First-principles data

Mo9FeCa10O40 in #82, element: O; r2SCAN+U; surface oxygen vacancy formation energy 0.16 eV
BiY2TlO7 in #2, element: O, face: (1 -1 2); r2SCAN; surface oxygen vacancy formation energy 0.85 eV
inverse spinel Al2NiO4 in #74; r2SCAN+U; surface oxygen vacancy formation energy 6.60 eV
In2Ni2O7 in #227, element: O; r2SCAN; surface oxygen vacancy formation energy -0.24 eV
Mo3Fe2O12 in #167, element: O; r2SCAN+U; surface oxygen vacancy formation energy 3.61 eV
VCoZnO4 in #74, element: O; r2SCAN+U; surface oxygen vacancy formation energy 3.36 eV
V2NiPbO8 in #12, element: O; r2SCAN+U; surface oxygen vacancy formation energy 0.42 eV
NiTi(PO4)2 in Pnnm; r2SCAN+U; surface oxygen vacancy formation energy 3.23 eV
VTi2O5 in #15; r2SCAN+U; surface oxygen vacancy formation energy 4.08 eV
Tl2WO6 in Pbcn; r2SCAN; surface oxygen vacancy formation energy -0.39 eV
NiMg2O4 in #91, element: O; r2SCAN; surface oxygen vacancy formation energy 1.89 eV
V4Ga3NiO16 in #2, element: O, u: Ni 0; r2SCAN+U with 0 eV on Ni; surface oxygen vacancy formation energy 0.42 eV